Simulation summary

Compound, Space group, Theory, Computed min. direct gap [eV]
orthorhombic HfAs2O7, P212121, HSE06 hybrid DFT, 6.02
rhombohedral LiY2SbO6, R3, HSE06 hybrid DFT, 5.94
cubic La3SbTe3, P213, HSE06 hybrid DFT, 1.10
orthorhombic copper vanadium oxide CuV2O6, Pbcn, HSE06 hybrid DFT, 2.99